Simulation summary

Sr2ScSbO6 (space group P21/c)
functional: DFT-r2SCAN
bulk modulus: 159 GPa

orthorhombic Ni2Os (space group Immm)
functional: DFT-r2SCAN
net magnetic moment: 0.3 μB per atom

rhombohedral Hf3N (space group R-3c), dilute-limit Cu incorporation
functional: DFT-r2SCAN
heat of solution of Cu: 1.84 eV
heat of solution of Cu at saturation: 2.47 eV
change of volume by one atom of Cu: 14.3 Å³
excess of the heat at saturation over that from the element: 0.62 eV

orthorhombic Zr2ZnN (space group Cmcm)
functional: DFT-r2SCAN
elongation of the equilibrium shape: 1.05
flatness of the equilibrium shape: 1.08
share of the equilibrium shape on its main form of face: 33 %
mean surface energy of the equilibrium shape: 1.77 J/m²
formation energy of a 5 nm particle: -0.926 eV per atom
sphericity of the equilibrium shape: 0.92

orthorhombic Ba2InBi3 (space group Pnma)
functional: DFT-r2SCAN
density: 7.41 g/cm³
energy above competing phases: 28 meV/atom
cohesive energy: 3.01 eV/atom
states at Fermi level: 0.24 per eV per atom

vacancy-ordered double perovskite Rb2SnBr6 (space group Fm-3m)
functional: DFT-HSE06
theoretical band gap: 2.2 eV

orthorhombic LaMg4Al2 (space group Cmmm)
functional: DFT-r2SCAN
formation energy: -0.2 eV per atom

DySe2 (space group P4/nmm)
functional: r²SCAN+rVV10
density: 7.91 g/cm³
energy above competing phases: 27 meV/atom
states at Fermi level: 0.13 per eV per atom

Ba4Sn11IrO16 (space group P1), (010) surface
functional: DFT-r2SCAN
surface energy: 0.4 J/m²

trigonal Sr24Hf5TiO36 (space group P-3)
functional: r²SCAN0
net magnetic moment: 0.0 μB per atom

hexagonal Li2Pd (10-10) surface (space group P6/mmm)
functional: the study of adsorption in BEEF-vdW (on RPBE's structures)
spread of the adsorption energy of H over BEEF-vdW's ensemble: 0.11 eV

alpha-aluminum oxide, Fe_Al
functional: the study of a defect (r²SCAN, against HSE06's band edges)
defect's formation energy in mid-gap, under the growth that favours it: 0.70 eV